DFT results

Q: What does HSE give for interstitial O in β-Si3N4 [P63/m] (net spin 1 μB at charge -1 and 0 μB at charge -2) (remark: one charge is never the lowest (negative U); such values missed their lab check)?
A: The energy released on relaxing charge state -1 from the equilibrium geometry of charge state -2 to its own is 1.29 eV and the energy released on relaxing charge state -2 from the equilibrium geometry of charge state -1 to its own is 2.12 eV.

Task: estimate the DD-r2SCAN result for S on Si's site next to interstitial Cl in diamond cubic Si [Fd-3m] (net spin 0 μB at charge +1 and 1 μB at charge 0) (remark: it has rearranged away from the named sites; such values missed their lab check).
Answer: energy released on relaxing charge state +1 from the equilibrium geometry of charge state 0 to its own 0.43 eV

Task: estimate the DD-r2SCAN result for Y(Hf) in ferroelectric orthorhombic hafnium oxide (total spin moment of 2 μB in the +1 charge state and 1 μB in the 0 charge state) (remark: the same atoms are lower as another defect; from an extrapolated curve; such values missed their lab check).
Answer: energy released on relaxing charge state +1 from the equilibrium geometry of charge state 0 to its own 1.12 eV and Huang–Rhys factor for lattice relaxation after the charge-state change 0 → +1, evaluated in charge state +1 34

Q: What does DD-r2SCAN give for a vacancy of Ga in wurtzite GaN [P63mc] (net spin 2 μB at charge -1 and 1 μB at charge -2) (remark: such values missed their lab check)?
A: The energy released on relaxing charge state -1 from the equilibrium geometry of charge state -2 to its own is 0.58 eV, the Huang–Rhys factor for lattice relaxation after the charge-state change -2 → -1, evaluated in charge state -1 is 13, the effective phonon energy at charge -1, -1/-2 configuration coordinate is 37 meV, the energy released on relaxing charge state -2 from the equilibrium geometry of charge state -1 to its own is 0.64 eV, the Huang–Rhys factor for lattice relaxation after the charge-state change -1 → -2, evaluated in charge state -2 is 14 and the effective phonon energy at charge -2, -1/-2 configuration coordinate is 40 meV.

Q: What does DD-r2SCAN give for the V(Si)–F(C) center in 4H-silicon carbide [P63mc, no. 186] (h site of Si, k site of C, net magnetization 1 μB in the -2 charge state and 0 μB in the -3 charge state, -3 charge state in a metastable structure) (remark: such values missed their lab check)?
A: The energy released on relaxing charge state -2 from the equilibrium geometry of charge state -3 to its own is 0.42 eV, the Huang–Rhys factor for lattice relaxation after the charge-state change -3 → -2, evaluated in charge state -2 is 6.6, the effective phonon energy at charge -2, -2/-3 configuration coordinate is 57 meV, the energy released on relaxing charge state -3 from the equilibrium geometry of charge state -2 to its own is 0.46 eV, the Huang–Rhys factor for lattice relaxation after the charge-state change -2 → -3, evaluated in charge state -3 is 6.9 and the effective phonon energy at charge -3, -2/-3 configuration coordinate is 60 meV.

Q: What does HSE give for As(O) in monoclinic gallium oxide (O site, CN = 3 (Ga), d_avg = 1.87 Å, M = 0 μB (q = +1), 1 μB (q = 0), metastable at q = 0) (remark: one charge is never the lowest (negative U); from an extrapolated curve; such values missed their lab check)?
A: The energy released on relaxing charge state 0 from the equilibrium geometry of charge state +1 to its own is 1.60 eV and the Huang–Rhys factor for lattice relaxation after the charge-state change +1 → 0, evaluated in charge state 0 is 46.

Task: estimate the HISS result for P(Si) in low quartz (silica) (total spin moment of 0 μB in the +1 charge state and 1 μB in the 0 charge state) (remark: one charge is never the lowest (negative U); from an extrapolated curve; such values missed their lab check).
Answer: energy released on relaxing charge state 0 from the equilibrium geometry of charge state +1 to its own 4.65 eV and Huang–Rhys factor for lattice relaxation after the charge-state change +1 → 0, evaluated in charge state 0 100

Task: estimate the HSE result for Al on Ga's site next to a vacancy of O in InGaZnO4 [P2/m] (with its cations ordered, on the O site with 1 Ga + 3 In neighbours at a mean 2.15 Å, net spin 1 μB at charge +1 and 0 μB at charge 0, in a metastable form at charge 0) (remark: one charge is never the lowest (negative U); the pair isn't bound at some charges; such values missed their lab check).
Answer: energy released on relaxing charge state +1 from the equilibrium geometry of charge state 0 to its own 0.97 eV, Huang–Rhys factor for lattice relaxation after the charge-state change 0 → +1, evaluated in charge state +1 43, effective phonon energy at charge +1, +1/0 configuration coordinate 18 meV, effective phonon energy at charge 0, +1/0 configuration coordinate 19 meV and emission linewidth at 0 K for hole capture by the 0 charge state 0.44 eV